{"compound": "bare TiN(100) versus amorphous HfO2 with 6.7 OH per nm²", "system": "initial uptake of tetrakis(dimethylamido)hafnium after the inhibitor (dimethylamino)trimethylsilane (100 Pa; a layer with a one-molecule gap in each cell wherever it stays), precursor at 10 Pa", "method": "transition-state theory on optB88-vdW//r2SCAN+rVV10 (no better than guessing on published processes)", "remark": "r2SCAN+rVV10 missed its lab check on sticking probabilities; first steps on ideal surfaces, not a film's selectivity; one patch of a glass that a learned potential made; this approach missed its lab check on selectivity; uptake on HfO2 is rough; uptake on TiN(100) may be too high", "log10 of the uptake rate on TiN(100) over that on HfO2 (150 °C)": 0.0, "log10 of the uptake rate on TiN(100) over that on HfO2 (250 °C)": 0.1}